DFT results

* C16H15IN2 (P-1): r2SCAN + spin-orbit coupling r2SCAN gap with the coupling 1.86 eV
* B2BaSe4 (Cc): r2SCAN + spin-orbit coupling r2SCAN gap with the coupling 2.40 eV
* Br4KRh (C2/c): r2SCAN + spin-orbit coupling r2SCAN gap with the coupling 1.71 eV
* Ba2ClN (R-3m): r2SCAN + spin-orbit coupling r2SCAN gap with the coupling 1.20 eV